First-principles data

[r²SCAN+rVV10] Cs3Sb2Br3Cl6 [P-3m1]: number of electrons in occupied 5p states per Cs atom = 6.0, occupied Cs 5p band center relative to the valence band maximum = -7.88 eV, number of electrons in occupied 5s states per Sb atom = 1.9, occupied Sb 5s band center relative to the valence band maximum = -7.92 eV, number of electrons in occupied 5p states per Sb atom = 2.1, number of electrons in occupied 4p states per Br atom = 5.5
[r2SCAN] ZnGaON [P3m1]: hull distance = 93 meV/atom, energy of cohesion = 4.05 eV/atom, crystallographic density Dx = 5.86 g/cm^3
[r2SCAN] NaB12CP [Ima2]: electron m* (∥ c) = 0.43 mₑ, electron effective mass along b = 0.45 mₑ, a-axis electron effective mass = 0.63 mₑ
[r2SCAN] SrZnB2O5 [C2]: electron effective mass along an axis tilted 21 degrees from [101] = 0.44 mₑ, electron effective mass along b = 0.55 mₑ, electron effective mass along an axis tilted 6 degrees from [10−1] = 0.58 mₑ
[r2SCAN] K2MgU3O11 [R-3c]: mean Bader atomic volume of potassium = 18.9 Å³, mean Bader atomic volume of magnesium = 5.0 Å³, mean Bader atomic volume of uranium = 13.9 Å³, mean Bader atomic volume of oxygen = 14.5 Å³
[r2SCAN] CuAg2Zn [P4mm]: ε2 at 0.5 eV excluding the intraband (Drude) term = 19, ε2 at 0.75 eV excluding the intraband (Drude) term = 24, ε2 at 1 eV excluding the intraband (Drude) term = 24, ε2 at 1.25 eV excluding the intraband (Drude) term = 14, ε2 at 1.5 eV excluding the intraband (Drude) term = 9.2, ε2 at 2 eV excluding the intraband (Drude) term = 2.7
[r²SCAN+rVV10] Cd2Ge2As3P [C2]: stiffness coefficient c46 = 0.6 GPa
[r²SCAN+rVV10] Sr4LaTe5 [I4/mmm]: avg. Bader charge (Sr) = 1.46 e, avg. Bader charge (La) = 1.58 e, avg. Bader charge (Te) = -1.49 e
[r2SCAN] Sc3Zr2 [C2/c]: ε2 at 3 eV excluding the intraband (Drude) term = 13, ε2 at 5 eV excluding the intraband (Drude) term = 5.8
[r²SCAN+U shifted to the HSE06 gap] Na3Co2SbO6 [C2/m]: long-wavelength index of refraction = 1.85, electronic part of the relative permittivity (εel) = 3.43, refractive index n (λ = 589 nm) = 1.89, double refraction at long wavelengths = 0.099, optical anisotropy Δn (589 nm) = 0.111, Abbe's number = 32
[r2SCAN] La2Ni3IrP4 [P-4m2], Ir-193 Mossbauer data: isomer shift at Ir nuclei with respect to a metallic Ir absorber = -0.52 mm/s
[r²SCAN shifted to the HSE06 gap] Li6ZnO4 [P42/nmc]: long-wavelength index of refraction = 1.68, electronic part of the relative permittivity (εel) = 2.81, refractive index n (λ = 589 nm) = 1.70, double refraction at long wavelengths = 0.027, optical anisotropy Δn (589 nm) = 0.029, Abbe's number = 45